First-principles data

Compound & Space group & Theory & Remark & YSc$_4$GaN$_6$–YSc$_4$AlN$_6$ mixing energy (P3m1 endmembers as reference) [meV per atom] \\
\hline
Y2Sc8AlGaN12 & Cm & r²SCAN+rVV10 & doubtful: it includes the strain energy of another functional's geometry & 0.165 \\